Calculated properties

| formula | space group | theory | remark | result |
|---|---|---|---|---|
| cubic Cs<sub>2</sub>AgErCl<sub>6</sub> (cesium silver erbium chloride) | Fm-3m, cubic | HSE06 | 4f levels left out | computed bandgap energy 5.3 eV |
| CaAu3Bi | Cmcm | r2SCAN | - | modulus of the bismuth nuclear quadrupole coupling e²Qq/h 164 MHz; highest Bi NQR frequency 27.3 MHz |
| hexagonal Ca<sub>3</sub>PdGa<sub>3</sub>Si<sub>2</sub> (calcium palladium gallium silicide) | P-62m, hexagonal | r2SCAN | - | unscreened Drude plasma frequency ħω_p 3.47 eV; lowest bare plasma energy over all polarisations 2.88 eV; energy of the lowest-lying plasmon 13.68 eV; solar absorptance α<sub>s</sub> (opaque) 45 %; visible transmittance T<sub>vis</sub> at a film thickness of 10 nm 18 %; energy width ΔE of the hyperbolic window 0.00 eV |
| trigonal K<sub>3</sub>AtBr<sub>2</sub> | P-3m1, trigonal | r2SCAN+rVV10 | - | E(VB) − E(VB−1) 0.00 eV |